DFT results

Q: What does r²SCAN give for HfTaC2 [R-3m]?
A: The bulk modulus is 294 GPa.

Task: estimate the r2SCAN+rVV10 result for La5SbSe4 [I4/mmm, no. 139] (element: F).
Answer: average F binding energy at interstitial sites 5.34 eV atom⁻¹, volumetric swelling on fluorine uptake 7.3 %, number of F atoms inserted per formula unit 4, energy above competing phases after full F insertion 83 meV per atom and mean binding energy of the F atoms taken up on filling 5.34 eV

Q: What does r2SCANh give for Hf2Ba3GeO9 [P-3m1, no. 164]?
A: The computed minimum direct band gap is 5.70 eV, the computed E_g (with SOC) is 5.41 eV, the density is 8.09 g/cc and the energy above the lowest-energy combination of other phases is 34 meV per atom.

Q: What does r²SCAN give for AuTi5N2 [Cmmm, no. 65]?
A: The formation energy from the elements is -1.25 eV atom⁻¹.